First-principles data

Hf3Zn2In in P4/mmm / DFT (r2SCAN) / lowest ω_opt(Γ) (< 0 if imaginary): 63.57 cm-1
AuGa2Zr in P4/mmm, at 1.5 GPa / PET-MAD-S 1.6 (machine-learned potential) / lowest ω_opt(Γ) (< 0 if imaginary): 91.63 cm-1
Ca2CuSi in Amm2 / PET-OMAD-S (machine-learned potential) / lowest ω_opt(Γ) (< 0 if imaginary): 93.46 cm-1
Be3Hg2S6Zn in P3m1, -2.4% biaxial strain in the (0001) plane / DFT (PBEsol) / lowest ω_opt(Γ) (< 0 if imaginary): 10.74 cm-1
Al5N2P2As in R3m, -3% uniaxial strain along [1-100] / PET-OMat-S (machine-learned potential) / lowest ω_opt(Γ) (< 0 if imaginary): 48.26 cm-1
BrHILa in R3m / HSE06+D3 / lowest ω_opt(Γ) (< 0 if imaginary): 81.04 cm-1
InRuSc2 in P4/mmm, at 1 GPa / DFT (r2SCAN) / lowest ω_opt(Γ) (< 0 if imaginary): 110.5 cm-1
AsGa2InSb2 in P3m1 / MACE-MPA-0 (machine-learned potential) / lowest ω_opt(Γ) (< 0 if imaginary): 37.64 cm-1